Compound & Symmetry & System & Theory & Remark & Result \\
\hline
Hf2Al3 & Fdd2, orthorhombic & geometry optimized at the r²SCAN level, axis convention c < a < b & LAK & - & a-axis ρ₀λ figure of merit in the constant-mean-free-path approximation 20.3 ×10⁻¹⁶ Ω m²; product of bulk resistivity and electron mean free path for current along b, with constant mean free path 24.5 ×10⁻¹⁶ Ω m²; ρ₀λ product along c (constant mean free path approximation) 13.8 ×10⁻¹⁶ Ω m²; resistivity × mean free path (constant MFP, based on direction-averaged conductivity) 18.4 ×10⁻¹⁶ Ω m² \\
cubic lanthana & Ia-3, cubic & Ge(La), substitutional site 8a, coordination number 6 with O ligands, mean bond length at the site 2.45 Å & r2SCAN with HSE06 band edges & such peaks were too low in GaN; this method missed its lab check on levels & peak photon energy emitted if electron capture by the 0 charge state is radiative 1.29 eV \\
organosilicate glass (SiCOH) with one methyl group to each Si (modelled as Si22C22O33H66) & - & reaction Si-CH3 + HF → Si-F + CH4 of one molecule with one Si-CH3 bond, at one 1.84 Å bond picked as typical, with the attacked Si bonded to 3 O and 1 C, and the leaving C to 3 H and 1 Si at angles of 110°, 111° and 113° to the bond & PBE0-D3(BJ) on r2SCAN+rVV10 geometries & the glass is a bond-switching model & calculated Eg(Γ) before the molecule arrives 7.65 eV; calculated Γ-point band gap of the supercell in the pre-reaction complex 7.67 eV; calculated gamma-point energy gap of the simulation cell at the TS geometry 7.67 eV; calculated Γ-point electronic gap of the cell in the reaction's final state 7.63 eV \\
amorphous InGaZnO_x (In/Ga/Zn molar ratio 3/1/1) & - & In atom (bonded to 6 O; to 5 O without the defect; 3.78 Å from the defect) at an O vacancy (charge +2; the missing O was bonded to 2 In, 1 Ga and 1 Zn; nearest metals Zn at 2.1 Å, In at 2.4 Å, Ga at 2.5 Å, In at 2.7 Å and Zn at 3.3 Å) & HSE06 on r2SCAN geometries & such values missed their lab check, which had only other elements; a learned potential made the glass; includes a lasting rearrangement of the glass & ¹¹⁵In NQCC (C_Q) 105 MHz \\